- RuSi [Pm-3m], dissolved Sn, rich limits set by the pure elements or spontaneous vacancies, ignoring other compounds: optB86b-vdW on r2SCAN geometries (remark: the same calculation in r2SCAN missed its lab check; may not be converged with the cell's size; this route is in doubt) Q (V_Ru mechanism, equilibrium, Ru-rich, from the most stable site) 7.57 eV, activation energy for Ru-vacancy-mediated diffusion at equilibrium under Si-rich conditions, referenced to the most stable site 5.77 eV